Crystal & Case & Theory & Remark & Result \\
\hline
gaseous FeCpI(CO)2 & - & PBE0-D3(BJ) & - & shortest center-to-ligand Fe-C distance 1.763 Å; longest iron-carbon distance from centre to ligand 2.110 Å; r(Fe-I) between the central atom and the ligand 2.588 Å; intrinsic atomic orbital charge on the central Fe 0.67 e; net Bader charge on the Fe center 0.80 e \\
gaseous Fe(allyl) & name: (allyl)iron & ωB97X-D3(BJ) & a ground state's spin is unsure & shortest distance from the central iron atom to a ligand carbon atom 2.209 Å; longest center-to-ligand Fe–C distance 2.220 Å \\